Simulation summary

MgSn3O4 (Cm); PBE+D3(BJ); average electron effective mass: 0.37 m₀
O5 Ti1 W1 (#31), biaxially strained by +0.5% in the (001) plane; DFT-PBE; unit-cell parameter a: 3.821 Å; cell parameter along the b axis: 3.959 Å; unit-cell parameter c: 12.60 Å; density ρ: 5.430 g/cm³; average distance from each atom to its closest neighbor: 1.805 Å; shortest W–neighbor distance in the first coordination shell: 1.755 Å
perite (PbBiO₂Cl), biaxially strained by -3% in the (100) plane; PET-OMat-S+D3(BJ) (machine-learned potential); E(ε) − E(0): 13.69 meV per atom; average in-plane stress (σxx + σyy)/2 (tensile > 0): -3.956 GPa
TiSi2O6 (C222), +2% biaxial strain in the (001) plane; DFT (LDA); volume per atom: 15.4 Å^3/atom